Simulation summary

crystal, space group, method, strontium 4d density of states at the Fermi energy per eV per strontium atom, aluminum 3p density of states at the Fermi energy per eV per aluminum atom
SrAl₇, No. 225, r2SCAN meta-GGA, 0.32, 0.21